{"compound": "tetradymite-type Sb2Te2Se", "space_group": "R-3m", "method": "vdW-DF3-opt2", "formation energy per atom [eV/atom]": -0.18}
{"compound": "spinel CdAl2O4", "space_group": "Fd-3m", "method": "HSE06", "theoretical minimum direct band gap [eV]": 4.48}
{"compound": "scandium indium aluminum antimonide (ScIn3Al8Sb12)", "space_group": "P1", "method": "HSEsol", "theoretical Eg^SOC [eV]": 1.45, "volumetric mass density [g cm⁻³]": 4.70, "decomposition energy (negative if stable) [meV/atom]": 61}
{"compound": "lead tin telluride (Pb7SnTe8)", "space_group": "Fm-3m", "method": "r²SCAN+rVV10", "B0 [GPa]": 45}
{"compound": "LaAl4 intermetallic", "space_group": "I4/mmm", "system": "(103) facet", "method": "r²SCAN+rVV10", "electron work function [eV]": 4.10}
{"compound": "praseodymium cobalt boride (PrCoB)", "space_group": "P4/nmm", "method": "r²SCAN+rVV10", "formation energy per atom [eV/atom]": -0.36}
{"compound": "ZrRb2Te3O12", "space_group": "R-3m", "method": "r2SCAN", "formation energy per atom [eV/atom]": -1.76}
{"compound": "BaAgZn intermetallic", "space_group": "P63/mmc", "system": "(10-12) facet, slab: large", "method": "the study of adsorption in BEEF-vdW (on RPBE's structures)", "BEEF-vdW ensemble uncertainty in the H adsorption energy [eV]": 0.08, "Bayesian error estimate for the CO adsorption energy (BEEF-vdW) [eV]": 0.18, "BEEF-vdW ensemble uncertainty in the adsorption energy difference between H and CO [eV]": 0.11}